Calculated properties

Within DFT-LDA, Pb substituting for Sc (9-fold site) in ScSbSeTe$_2$ (Cm) (1 in 6) (remark: doubtful) is found to have a net spin moment of the cell of 0.070 μB and a largest spin moment on one atom of 0.012 μB.